Experiment gives La2O3 (P-3m1) an electron affinity of 1.9 eV. With PBEsol, we obtain for the (11-20) face of hexagonal La2O3 (film 9.8 angstroms in thickness) an EA of 1.2 eV. In experiments on MoN (phase not stated), the work function is 5.33 eV (capacitor top electrode material). With r2SCAN, we obtain for the (11-20) face of hexagonal MoN (P63/mmc) (film 5.7 angstroms in thickness) an E_vac − E_F of 4.2 eV. Calculations on P substituting for B in RuB2 (Pmmn) (1 in 16) with PBE yield a density of states within about 0.4 eV of the Fermi energy of 0.289 states/eV per atom. Calculations on monoclinic BaN2 (C2/c) with LAK yield a density of states within about 0.4 eV of the Fermi energy of 0.512 states/eV per atom. Calculations on a free-standing 2D crystal of monoclinic TiSnSe4 (P2/m) (thickness 1 layer) with MACE-MPA-0 (machine-learned potential) (remark: doubtful: it includes the strain energy of another functional's geometry) yield an enthalpy of formation of -0.7 eV/atom. Calculations on Cd substituting for In in AuAg9In2 (P4/mmm) (1 in 4) with r2SCAN (remark: doubtful) yield a substitution energy of -0.1 eV. With SevenNet-l3i5 (machine-learned potential), we obtain for the (010) face of orthorhombic SnSiO4 (Cmmm) (film 9.8 angstroms in thickness) a surface energy γ of 1.2 J m-2. With PBE, we obtain for the (110) face of tetragonal Nb2Cr2CN (P4mm) (film 6.4 angstroms in thickness) (remark: doubtful) an E_vac − E_F of 4.0 eV. Calculations on a film, in (110) orientation, of HgS (thickness ~10 Å, Te replacing the outermost S atoms) with PBEsol yield an EA of 4.5 eV. With PBEsol, we obtain for cubic Bi3Sb (Fm-3m) (remark: doubtful) a density of states within about 0.4 eV of the Fermi energy of 0.607 states/eV per atom. Calculations on a free-standing 2D crystal of monoclinic In4Ga2Se5S (Cm) (N = 2 layers) with PBE+D3(BJ) (remark: doubtful) yield an ionization potential (IP) of 5.6 eV. Calculations on the (110) face of α-ThSiO4 (film 5.0 angstroms in thickness) with LDA yield an ionization potential (IP) of 7.1 eV.